DFT results

According to PBEsol ΔSCF on r2SCAN+rVV10 geometries, an S atom (in F3S; bonded to 3 F, and to 2 Ru of the surface) of reacted SF4 (split into F3S (on Ru) and F (on Ru)) on bare Ru(0001) (coverage 0.99 per nm²) (remark: its lab check passed, but had no case like this; other products may be lower) has a BE(S 2p3/2) relative to the Fermi edge with single-line experimental calibration of 165.94 eV.